## Nb2ReS6, sheet
GGA-PBEsol results
computed bandgap: 0.00 eV

## AlGaSb2 in #8, uniaxial strain ε = +1.6% along [001]
PBE0@PBE results
computed bandgap: 1.55 eV